DFT results

La₂YScO₆ (space group #156)
functional: PBE
crystal density: 5.800 g cm⁻³
average distance from each atom to its closest neighbor: 2.294 Å
length of lattice vector a: 3.777 Å
lattice constant c: 11.76 Å
⟨d⟩ from the Sc site to its 4 NNs: 2.173 Å

TaZn2 (space group P63/mmc)
functional: PBE
crystal density: 11.51 g cm⁻³
average distance from each atom to its closest neighbor: 2.618 Å
length of lattice vector a: 5.062 Å
lattice constant c: 8.108 Å
⟨d⟩ from the Ta site to its 16 NNs: 2.977 Å
observed: a = 5.07, c = 8.21 Å (MgZn2 type (C14))

zinc-blende SnC (space group #216)
functional: PBEsol
crystal density: 6.811 g cm⁻³
average distance from each atom to its closest neighbor: 2.179 Å
length of lattice vector a: 5.033 Å
⟨d⟩ from the Sn site to its 4 NNs: 2.179 Å

BaSnCl₄ (space group #166)
functional: rev-vdW-DF2
crystal density: 3.684 g cm⁻³
average distance from each atom to its closest neighbor: 3.007 Å
length of lattice vector a: 5.055 Å
lattice constant c: 24.30 Å
⟨d⟩ from the Ba site to its 6 NNs: 3.123 Å

Zn2HgTe3 (space group Imm2)
functional: PBE
crystal density: 6.225 g cm⁻³
average distance from each atom to its closest neighbor: 2.708 Å
length of lattice vector a: 4.470 Å
cell length b: 13.42 Å
lattice constant c: 6.353 Å
⟨d⟩ from the Zn site to its 4 NNs: 2.686 Å

PdCo₃GeSi₃ (space group #6)
functional: PBEsol
crystal density: 7.325 g cm⁻³
average distance from each atom to its closest neighbor: 2.289 Å
length of lattice vector a: 5.276 Å
cell length b: 3.163 Å
lattice constant c: 5.980 Å
lattice angle β of the conventional cell: 90.52 degrees

La₂Lu₂N₃F₃ (space group #6)
functional: r²SCAN
crystal density: 7.655 g cm⁻³
average distance from each atom to its closest neighbor: 2.304 Å
length of lattice vector a: 6.054 Å
cell length b: 3.708 Å
lattice constant c: 7.030 Å
lattice angle β of the conventional cell: 92.34 degrees

BiNbCl₈ (space group #12)
functional: PBE+D3(BJ)
crystal density: 3.512 g cm⁻³
average distance from each atom to its closest neighbor: 2.432 Å
length of lattice vector a: 11.54 Å
cell length b: 7.797 Å
lattice constant c: 8.290 Å
lattice angle β of the conventional cell: 132.0 degrees

Pt5SbPb (space group P4/mmm)
functional: PBE
crystal density: 16.41 g cm⁻³
average distance from each atom to its closest neighbor: 2.837 Å
length of lattice vector a: 4.007 Å
lattice constant c: 8.222 Å
⟨d⟩ from the Sb site to its 12 NNs: 2.869 Å

tetragonal BiOCl (space group P4/nmm)
functional: PBE+D3(BJ)
crystal density: 7.731 g cm⁻³
average distance from each atom to its closest neighbor: 2.576 Å
length of lattice vector a: 3.907 Å
lattice constant c: 7.328 Å
⟨d⟩ from the Cl site to its 17 NNs: 3.428 Å
observed: density 7.72 g/cm³ (bismoclite), a = 3.883, c = 7.347 Å (tetragonal)

LiO (space group P42/mmc)
functional: PBEsol
crystal density: 1.829 g cm⁻³
average distance from each atom to its closest neighbor: 1.905 Å
length of lattice vector a: 3.283 Å
lattice constant c: 3.866 Å
⟨d⟩ from the Li site to its 4 NNs: 1.905 Å
observed: LiO (hexagonal, P63/mmc): density 2.31 g/cm³ (298 K)

Mg₄VN₄ (space group #215), biaxially strained by -2.4% in the (110) plane
functional: PBEsol
crystal density: 3.209 g cm⁻³
average distance from each atom to its closest neighbor: 2.017 Å
shortest N–neighbor distance in the first coordination shell: 1.954 Å
longest N–X distance (X = first-shell neighbor): 2.132 Å
perpendicular strain ε⊥ along the (110) normal: 1.780 %

ordered Sc₀.₈Al₀.₂N (space group #166)
functional: r²SCAN
crystal density: 4.248 g cm⁻³
average distance from each atom to its closest neighbor: 2.202 Å
length of lattice vector a: 3.132 Å
lattice constant c: 38.23 Å
⟨d⟩ from the Al site to its 6 NNs: 2.128 Å

TiW₃ (space group #40)
functional: r²SCAN
crystal density: 15.39 g cm⁻³
average distance from each atom to its closest neighbor: 2.595 Å
length of lattice vector a: 5.091 Å
cell length b: 7.137 Å
lattice constant c: 7.119 Å
⟨d⟩ from the Ti site to its 14 NNs: 2.939 Å

YAl₂InN₄ (space group #119)
functional: PBEsol
crystal density: 5.852 g cm⁻³
average distance from each atom to its closest neighbor: 2.033 Å
length of lattice vector a: 4.557 Å
lattice constant c: 8.571 Å
⟨d⟩ from the Al site to its 6 NNs: 2.174 Å

β-quartz GeO₂ (space group #180), at a pressure of 8 GPa
functional: PBEsol
crystal density: 3.851 g cm⁻³
relative volume variation: -8.450 %
observed: GeO2 (amorphous, glass) at ambient pressure: density 3.65 g/cm³